r2SCAN+rVV10 run on NO on F-terminated monoclinic ZrO2(-111), 18.0 F per nm², coverage 0.75 per nm², intact (remark: the surface is metastable, as it has a lower form) finished: shortest N-Zr bond length between adsorbate and surface = 2.70 angstrom, largest change in N–O bond distance upon adsorption = -0.011 angstrom